First-principles data

Calculations on AgTl4Br3I2 [C2/m, no. 12] with rev-vdW-DF2 yield a hole conductivity effective mass (directional harmonic mean) of 0.894 m0. Calculations on Zn5Cd2Te7 [R3m, no. 160] with DFT-PBEsol yield a hole conductivity effective mass (directional harmonic mean) of 0.193 m0. With MS-PBEl, we obtain for Rb2KIrBr6 [Fm-3m] a hole conductivity effective mass (directional harmonic mean) of 2.901 m0. Calculations on Sb2PS2 [C2/m, no. 12] with HSE06+D3(BJ) yield a hole conductivity effective mass (directional harmonic mean) of 0.341 m0. Calculations on Cu2InYO4 [P-6m2, no. 187] (2 + 2 superlattice) with DFT-PBEsol yield a hole conductivity effective mass (directional harmonic mean) of 4.366 m0, a polycrystalline shear modulus in the Voigt-Reuss-Hill approximation of 34.20 GPa, a VRH-averaged elastic modulus E of 94.34 GPa, a Poisson's ratio (Voigt–Reuss–Hill average) of 0.379, a longitudinal sound speed in the polycrystalline material of 5.548 km/s and a transverse elastic wave velocity in the polycrystal of 2.446 km/s. With r2SCAN+D3(BJ), we obtain for ThNa2Br6 [P-31m, no. 162] a hole conductivity effective mass (directional harmonic mean) of 1.347 m0. Calculations on Li2Ag2TiSe4 [C222] with rMS-RPBEl yield a hole conductivity effective mass (directional harmonic mean) of 0.647 m0. Calculations on NaLi2AgSr2S4 [Cm] with DFT-r2SCAN yield a hole conductivity effective mass (directional harmonic mean) of 0.761 m0, a highest Gamma-point phonon wavenumber of the calculated cell of 333.7 cm-1 and an E_mix (ref. NaLi3Sr2S4 and NaAg3Sr2S4, both Cm) of 4.009 meV atom⁻¹. Calculations on Hf3S4Se2 [P3m1] with SOGGA11 yield a hole conductivity effective mass (directional harmonic mean) of 0.337 m0. With DFT-r2SCAN, we obtain for Mg2CdZnTe4 [P-42m] a hole conductivity effective mass (directional harmonic mean) of 0.340 m0. With MS2, we obtain for BaPtH4 [Immm] (remark: doubtful) a hole conductivity effective mass (directional harmonic mean) of 1.266 m0. With rev-vdW-DF2+U, we obtain for cadmium diphosphate [C2/m, no. 12] a hole conductivity effective mass (directional harmonic mean) of 1.496 m0. With MS0, we obtain for LuNaPoTe [R3m, no. 160] (1 + 1 superlattice) a hole conductivity effective mass (directional harmonic mean) of 0.259 m0. With DFT-r2SCAN, we obtain for AlGeO3 [P-31m, no. 162] a hole conductivity effective mass (directional harmonic mean) of 0.686 m0. With r2SCAN+D3(BJ), we obtain for ScSbSeTe2 [C2/m] a hole conductivity effective mass (directional harmonic mean) of 0.398 m0. With SOGGA, we obtain for PbTiSr2O6 [C2/m, no. 12] (remark: doubtful) a hole conductivity effective mass (directional harmonic mean) of 1.987 m0. With DFT (LDA), we obtain for InBiSb2S6 [R3m, no. 160] (remark: doubtful: the gap is so narrow that the bands may be inverted) a hole conductivity effective mass (directional harmonic mean) of 0.407 m0. Calculations on Y4Sc2WO12 [P1] with HISS (remark: doubtful) yield a hole conductivity effective mass (directional harmonic mean) of 3.098 m0. With rVV10, we obtain for Nb2S5 [P21/m, no. 11] (remark: doubtful) a hole conductivity effective mass (directional harmonic mean) of 0.510 m0. Calculations on BaPb2I6 [R-3m] with DFT-r2SCAN yield a hole conductivity effective mass (directional harmonic mean) of 2.003 m0. With DFT-PBEsol, we obtain for Mg2Pb3S3Se2 [R-3m] a hole conductivity effective mass (directional harmonic mean) of 0.231 m0, a polycrystalline shear modulus in the Voigt-Reuss-Hill approximation of 31.55 GPa, a VRH-averaged elastic modulus E of 81.01 GPa, an elastic modulus C11 of 96.73 GPa and an elastic modulus C12 of 40.25 GPa. With rSCAN, we obtain for Cd4ZnS4Te [I-4, no. 82] a hole conductivity effective mass (directional harmonic mean) of 0.345 m0. With WC, we obtain for PbMgP2O8 [C2/m, no. 12] (remark: doubtful) a hole conductivity effective mass (directional harmonic mean) of 2.051 m0. With r2SCAN+D3(BJ), we obtain for GaAlY4N6 [C2/m, no. 12] a hole conductivity effective mass (directional harmonic mean) of 0.542 m0 and a highest Gamma-point phonon wavenumber of the calculated cell of 627.6 cm-1. Calculations on lithium gallium disulfide [I-42d, no. 122] with optB88-vdW yield a hole conductivity effective mass (directional harmonic mean) of 0.599 m0. Calculations on Be2SrP2 [P-3m1, no. 164] with BEEF-vdW yield a hole conductivity effective mass (directional harmonic mean) of 0.293 m0. Calculations on InHgCsBr6 [P312, no. 149] with MS-B86bl (remark: doubtful) yield a hole conductivity effective mass (directional harmonic mean) of 4.921 m0. Calculations on SnCu2BeSe3S [P1, no. 1] with DFT-r2SCAN yield a hole conductivity effective mass (directional harmonic mean) of 0.357 m0, a highest Gamma-point phonon wavenumber of the calculated cell of 490.9 cm-1 and an E_mix (ref. BeCu2SnSe4 and BeCu2SnS4, both I-4) of 3.262 meV atom⁻¹. Calculations on MgGeP2O8 [C2/m, no. 12] with DFT-PBEsol (remark: doubtful) yield a hole conductivity effective mass (directional harmonic mean) of 1.826 m0. With DFT-r2SCAN, we obtain for AuAgRbKCs2P2 [P1, no. 1] a hole conductivity effective mass (directional harmonic mean) of 1.729 m0, a highest Gamma-point phonon wavenumber of the calculated cell of 296.1 cm-1 and an E_mix (ref. Cs2KRbAu2P2 and Cs2KRbAg2P2, both Pm) of -1.599 meV atom⁻¹. With r2SCAN+D3(BJ)-ATM, we obtain for CuKO [Cmcm, no. 63] (remark: doubtful) a hole conductivity effective mass (directional harmonic mean) of 0.739 m0. With mBJ, we obtain for Ge2SeS [Cm, no. 8] a hole conductivity effective mass (directional harmonic mean) of 0.914 m0.